| formula | space group | case | theory | remark | result |
|---|---|---|---|---|---|
| w-Al0.75Sc0.25N:Gd with Gd at 4.17% of cation sites | - | zero external stress, single Al34Sc12Gd2N48 SQS cell, concerted ferroelectric switching via layered hexagonal geometry | PBEsol | the same calculation in r2SCAN+rVV10 missed its lab check; real films switch at far lower fields | intrinsic coercive field from the path's steepest slope (forward) 14.4 MV/cm; intrinsic coercive field from the path's steepest slope (backward) 13.9 MV/cm |
| bare RuAl(110) | - | C atom (in C4H11NSi; bonded to 3 H and C; C-C 1.51 Å) of reacted SiH3(NEt2) (split into C4H11NSi (on Al and Ru) and 2 × H (on Ru)), coverage 1.00 per nm² | RPBE ΔSCF on r2SCAN+rVV10 geometries | its lab check passed, but had no case like this; other products may be lower | core-level C 1s binding energy (from the Fermi level, calibrated to one measured line) 284.55 eV |
| β-silicon nitride | P63/m | pair made of an oxygen interstitial defect and an oxygen interstitial defect, charge -1, C1 symmetry, local vibrational mode: the only one, mainly a stretch of N-N | r2SCAN | - | share of the mode's kinetic energy (on the defect's N) 0.56; share of the mode's kinetic energy (on an N 1.37 Å from the defect's N) 0.38; share of the mode's kinetic energy (on a Si 1.59 Å from the defect's O) 0.04; angle of the motion from the c axis (for the defect's N) 84 degrees |
| gaseous Zr(C8H8F3)2Cl2 (C8H8F3 has SMILES FC(F)(F)CC[c-]1cccc1) | - | from the crystal with space group C2/c, 2 formula units per primitive cell | rev-vdW-DF2 | - | dipole moment 8.51 D; mean Zr-Cl bond length 2.429 Å; mean Zr-C bond length 2.533 Å |